DFT (r2SCAN) run on Pd4Mn3Ge (I4/mmm, no. 139) finished: imaginary part of the interband dielectric function at 0.5 eV = 35, imaginary part of the interband dielectric function at 0.75 eV = 45, imaginary part of the interband dielectric function at 1 eV = 39, imaginary part of the interband dielectric function at 1.25 eV = 40, imaginary part of the interband dielectric function at 1.5 eV = 30, imaginary part of the interband dielectric function at 2 eV = 22